Crystal & Symmetry & Theory & Average atomic basin volume of mercury from Bader analysis [Å3] & Average atomic basin volume of technetium from Bader analysis [Å3] & Average atomic basin volume of oxygen from Bader analysis [Å3] & Average atomic basin volume of chlorine from Bader analysis [Å3] \\
\hline
monoclinic TcHgO₄Cl & C2/m & r²SCAN+rVV10 & 21.5 & 11.0 & 16.4 & 31.8 \\